formula  symmetry  case  theory  remark  initial-state Mg 2p core-level binding-energy shift relative to the perfect crystal, averaged over 2 atoms 2.6 Å from the defect center [eV]  ΔEB(Mg 2p) w.r.t. perfect bulk (initial-state approx., 1 atom, 2.7 Å from defect center) [eV]  initial-state Mg 2p core-level binding-energy shift relative to the perfect crystal, averaged over 2 atoms 2.8 Å from the defect center [eV]  mean Mg 2p BE shift vs. defect-free bulk in the initial-state approximation (2 atoms 3.6 Å from the defect centre, lower-valued of 2 groups at this distance) [eV]  initial-state ΔEB(Mg 2p) w.r.t. perfect crystal (one atom at r = 3.6 Å from defect center, higher-valued of 2 site types at this r) [eV]  ΔEB(Mg 2p) w.r.t. perfect bulk (initial-state approx., 1 atom, 4.9 Å from defect center) [eV]
MgO  Fm-3m  hydrogen-sodium pair (H(i)–Na(Mg)), charge state 0  r2SCAN  such values missed their lab check, which had only other elements; the frozen core may make Mg's shifts 10 to 20% too large  0.33  -0.06  0.21  -0.03  0.27  -0.32